Task: estimate the LDA result for a neutral tin antisite on the hafnium site (site 3 of 3) in Hf$_{3}$O$_{8}$Sn (P3m1) (36-atom cell).
Answer: mean outward NN displacement Δr around the defect -0.004 Å and maximum change in position of a host atom 0.021 Å

Q: What does PBE+D3(BJ) give for a neutral antimony antisite on the sulfur site (site 1 of 3) in SSb$_{2}$Te$_{2}$ (P1) (30-atom cell)?
A: The mean outward NN displacement Δr around the defect is -0.045 Å and the maximum change in position of a host atom is 0.243 Å.

Task: estimate the PBEsol result for a neutral silicon antisite on the germanium site in GeO$_{6}$Si$_{2}$ (C2) (36-atom cell).
Answer: mean outward NN displacement Δr around the defect -0.118 Å and maximum change in position of a host atom 0.142 Å

Task: estimate the PBEsol result for a neutral titanium vacancy in N$_{4}$Sc$_{3}$Ti (Pm$\bar{3}$m) (32-atom cell).
Answer: mean outward NN displacement Δr around the defect 0.212 Å and maximum change in position of a host atom 0.212 Å

Q: What does PBE give for a neutral silicon vacancy (next to 2 Co, 2 Ni and 6 Si) in CoNi$_{3}$Si$_{8}$ (Cmmm) (24-atom cell)?
A: The mean outward NN displacement Δr around the defect is -0.006 Å and the maximum change in position of a host atom is 0.066 Å.

Task: estimate the PBEsol result for a neutral Al vacancy (next to 6 Al, 3 Nb and 3 Ti) in TiNb2AlC2 (P3m1) (48-atom cell).
Answer: mean outward NN displacement Δr around the defect -0.013 Å and maximum change in position of a host atom 0.084 Å

Q: What does r2SCAN give for a neutral silicon vacancy (site 4 of 5) in CGeSi$_{5}$Sn (P1) (32-atom cell)?
A: The mean outward NN displacement Δr around the defect is -0.493 Å and the maximum change in position of a host atom is 0.910 Å.

Task: estimate the PBE result for a neutral aluminum vacancy (site 1 of 3) in Al$_{3}$BP$_{4}$ (Cm) (32-atom cell) (remark: doubtful: the cell, or its vacuum, may be too small for this result).
Answer: mean outward NN displacement Δr around the defect 0.106 Å and maximum change in position of a host atom 0.652 Å

Task: estimate the PBEsol result for a neutral mercury vacancy (site 2 of 4) in CdHg$_{3}$Te$_{4}$ (Pmm2) (32-atom cell).
Answer: mean outward NN displacement Δr around the defect -0.278 Å and maximum change in position of a host atom 0.324 Å

Q: What does PBE give for a neutral bismuth vacancy (next to 4 Ga) in Bi$_{3}$Ga$_{2}$In (P3m1) (24-atom cell)?
A: The mean outward NN displacement Δr around the defect is -0.075 Å and the maximum change in position of a host atom is 0.889 Å.

Task: estimate the PBEsol result for a neutral gallium antisite on the indium site (site 1 of 3) in GaIn$_{3}$O$_{6}$ (R3) (40-atom cell).
Answer: mean outward NN displacement Δr around the defect -0.118 Å and maximum change in position of a host atom 0.160 Å

Task: estimate the PBE+D3(BJ) result for a neutral tungsten vacancy in S$_{2}$W (P6$_{3}$/mmc) (24-atom cell).
Answer: mean outward NN displacement Δr around the defect 0.000 Å and maximum change in position of a host atom 0.078 Å

Task: estimate the PBEsol result for a neutral aluminum antisite on the scandium site (site 2 of 2) in AlGaO$_{6}$Sc$_{2}$ (R3) (40-atom cell).
Answer: mean outward NN displacement Δr around the defect -0.118 Å and maximum change in position of a host atom 0.151 Å

Q: What does PBEsol give for a neutral cobalt vacancy in CoNiSi$_{4}$ (P4/mmm) (24-atom cell)?
A: The mean outward NN displacement Δr around the defect is -0.020 Å and the maximum change in position of a host atom is 0.215 Å.

Q: What does PBE give for a neutral Ca-on-Pb antisite in CaPbB4C4 (I422) (40-atom cell)?
A: The mean outward NN displacement Δr around the defect is -0.075 Å and the maximum change in position of a host atom is 0.117 Å.

Task: estimate the PBEsol result for a neutral cesium vacancy (site 1 of 2) in Br$_{3}$Cs$_{2}$I$_{3}$Mg$_{2}$ (P$\bar{6}$m2) (30-atom cell).
Answer: mean outward NN displacement Δr around the defect 0.056 Å and maximum change in position of a host atom 0.136 Å

Task: estimate the PBE+D3(BJ) result for a neutral Te vacancy in NbWSe3Te (P3m1) (24-atom cell).
Answer: mean outward NN displacement Δr around the defect 0.146 Å and maximum change in position of a host atom 0.285 Å

Q: What does PBE give for a neutral Al vacancy (site 5 of 8) in Al8P3As5 (Cm) (32-atom cell)?
A: The mean outward NN displacement Δr around the defect is 0.045 Å and the maximum change in position of a host atom is 0.209 Å.

Q: What does PBE+D3(BJ) give for a neutral Sn-on-Ti antisite in TiSnS3Se (P3m1) (24-atom cell)?
A: The mean outward NN displacement Δr around the defect is 0.107 Å and the maximum change in position of a host atom is 0.177 Å.

Task: estimate the PBEsol result for a neutral oxygen vacancy (3-fold site) in m-O$_{2}$Zr (24-atom cell).
Answer: mean outward NN displacement Δr around the defect 0.003 Å and maximum change in position of a host atom 0.084 Å

Q: What does PBE give for a neutral nitrogen vacancy (next to 1 Ga and 3 In) in Al$_{2}$GaIn$_{3}$N$_{6}$ (P3m1) (36-atom cell)?
A: The mean outward NN displacement Δr around the defect is -0.061 Å and the maximum change in position of a host atom is 0.210 Å.

Task: estimate the r2SCAN result for a neutral N vacancy (site 3 of 4) in Ti3Nb2CN4 (Cm) (30-atom cell).
Answer: mean outward NN displacement Δr around the defect 0.078 Å and maximum change in position of a host atom 0.117 Å

Q: What does PBEsol give for a neutral tin vacancy in Pb$_{2}$S$_{3}$Sn (P$\bar{3}$m1) (24-atom cell)?
A: The mean outward NN displacement Δr around the defect is 0.054 Å and the maximum change in position of a host atom is 0.071 Å.

Task: estimate the PBEsol result for a neutral Al-on-Cu antisite in Cu2Al3 (P-1) (35-atom cell).
Answer: mean outward NN displacement Δr around the defect 0.037 Å and maximum change in position of a host atom 0.149 Å